DFT results

trigonal GaGeO3 (P-31m) | r2SCAN with the gap of HSE06, with independent particles | extinction coefficient k of the film at 193 nm 0.43 | optical constant n of the film at a wavelength of 193 nm 2.15
monoclinic ZrFe3Si2 (C2/m) | r2SCAN, with independent particles | extinction coefficient k of the film at 193 nm 2.05 | optical constant n of the film at a wavelength of 193 nm 1.91
Heusler Co2MnGa (Fm-3m) | r2SCAN, with independent particles | extinction coefficient k of the film at 193 nm 1.78 | optical constant n of the film at a wavelength of 193 nm 1.69
Mg2Ni2Sn (P4/mbm) | r2SCAN, with independent particles | extinction coefficient k of the film at 193 nm 1.76 | optical constant n of the film at a wavelength of 193 nm 1.12 | film thickness required to reach an optical density of 3 at 193 nm 64 nm
2H-CuAlO2 (P63/mmc) | r2SCAN with the gap of HSE06, with independent particles | extinction coefficient k of the film at 193 nm 0.88 | optical constant n of the film at a wavelength of 193 nm 1.21
Fe6CoSi (R-3m) | r2SCAN, with independent particles | extinction coefficient k of the film at 193 nm 1.74 | optical constant n of the film at a wavelength of 193 nm 1.51
tetragonal LiAlGeTe4 (I-4) | r2SCAN with the gap of HSE06, with independent particles | extinction coefficient k of the film at 193 nm 1.91 | optical constant n of the film at a wavelength of 193 nm 1.83
TaIr5 (P4/mmm) | r2SCAN+rVV10, with independent particles | extinction coefficient k of the film at 193 nm 2.46 | optical constant n of the film at a wavelength of 193 nm 1.16 | film thickness required to reach an optical density of 3 at 193 nm 45 nm
cubic ordered In0.75Ga0.25As (P-43m) | r2SCAN, with independent particles | extinction coefficient k of the film at 193 nm 2.68 | optical constant n of the film at a wavelength of 193 nm 1.20
Sr2PrSbO6 (P21/c) | r2SCAN with the gap of HSE06, with independent particles | extinction coefficient k of the film at 193 nm 0.27 | optical constant n of the film at a wavelength of 193 nm 2.56
cubic ScHfRu2 (Fm-3m) | r2SCAN, with independent particles | extinction coefficient k of the film at 193 nm 3.08 | optical constant n of the film at a wavelength of 193 nm 1.54 | film thickness required to reach an optical density of 3 at 193 nm 35 nm
monoclinic Ba4Ga2O7 (P21/c) | r2SCAN with the gap of HSE06, with independent particles | extinction coefficient k of the film at 193 nm 0.42 | optical constant n of the film at a wavelength of 193 nm 2.48
tetragonal LiBa2CuN2 (P42/mnm) | r2SCAN+rVV10, with independent particles | extinction coefficient k of the film at 193 nm 1.20 | optical constant n of the film at a wavelength of 193 nm 1.62
gamma′-Fe4N (Pm-3m) | r2SCAN, with independent particles | extinction coefficient k of the film at 193 nm 1.91 | optical constant n of the film at a wavelength of 193 nm 1.90
fluorite-type RaF2 | r2SCAN with the gap of HSE06, with independent particles | extinction coefficient k of the film at 193 nm 0.00 | optical constant n of the film at a wavelength of 193 nm 1.63
tetragonal ordered Mg0.5Cd0.5SiAs2 (I-4) | r2SCAN with the gap of HSE06, with independent particles | extinction coefficient k of the film at 193 nm 2.48 | optical constant n of the film at a wavelength of 193 nm 1.65 | film thickness required to reach an optical density of 3 at 193 nm 43 nm